Computed values

Formula & Symmetry & System & Theory & Mean atomic volume [A^3/atom] \\
\hline
FeOF & Pmmn & - & r2SCAN+rVV10 & 10.9 \\
DyNiIn & P-62m & - & DFT (r2SCAN) & 19.8 \\
orthorhombic mercuric bromoiodide (HgIBr) & #59 & - & rev-vdW-DF2 & 36.8 \\
LuMg3 & P4/nmm & - & DFT (r2SCAN) & 24.1 \\
rhombohedral Ca$_{3}$S$_{2}$F$_{2}$ & #166 & - & DFT-PBEsol & 18.5 \\
tetragonal PaPt$_{3}$Ge & #107 & - & DFT (r2SCAN) & 18.4 \\
rhombohedral TiNbMoB$_{6}$ & #160 & - & DFT (r2SCAN) & 9.2 \\
RaBa3Cu2Si2 & Pmmn & no spin & DFT (r2SCAN) & 31.4 \\